Computed values

Q: What does rev-vdW-DF2 give for the band of the Si-O stretch of OH bonded to Hf and Si (one mode per cell) at the reacting site after the step Hf-O-H* + ZrCl4 → Hf-O-ZrCl3* + HCl (earlier: HfCl4 binds at O-H and loses Cl as HCl, then H2O replaces the grafted group's Cl with OH, releasing HCl (three times)) on hydroxylated α-cristobalite SiO2(101) (single silanols, 4.9 OH/nm²) (slab model with a cell area of 1.6 nm²) (remark: such values missed their lab check in r2SCAN+rVV10; the product may have lower forms; less sure, as it couples to atoms that were held)?
A: The harmonic vibrational frequency is 787 cm⁻¹.